DFT results

We ran transition-state theory on optB88-vdW//r2SCAN+rVV10 (no better than guessing on published processes) on the initial uptake of isopropoxodimethylaluminium after the inhibitor (dimethylamino)trimethylsilane (100 Pa; a layer with a one-molecule gap in each cell wherever it stays) on Ru(0001) (clean) vs. a-Al2O3 (7.2 OH nm⁻²) (at 10 Pa precursor) (remark: r2SCAN+rVV10 missed its lab check on sticking probabilities; first steps on ideal surfaces, not a film's selectivity; one patch of a glass that a learned potential made; the slab has a lower form; this approach missed its lab check on selectivity; uptake on Ru(0001) may be too high) and found that its log10 of the uptake rate on Ru(0001) over that on Al2O3 (150 °C) is 0.0.